First-principles data

Fe substituting for S in free-standing monolayer 2H-MoS<sub>2</sub> | rev-vdW-DF2 | thermodynamically stable charge state with the Fermi level at mid-gap: 0.00 e
Cu_ad on free-standing ML InSe | r2SCAN+rVV10 | thermodynamically stable charge state with the Fermi level at mid-gap: 1 e